DFT results

When rhombohedral Bi2Au4Ba (space group R-3m, #166) ((0001) in-plane biaxial strain of -1%) is calculated with PBE, the lattice strain perpendicular to the (0001) planes is 1.341 %.